Calculated properties

Within TASK, an O vacancy near the interface of amorphous HfO2 on monolayer WSe2 (4.6 Å into the amorphous HfO2 from interface 1, at a site bonded to 4 Hf) (remark: one site in one model; shallow levels aren't counted; a lower structure may be missing) is found to have an energetically favoured defect charge q throughout the energy gap of single-layer WSe₂ of 2 e.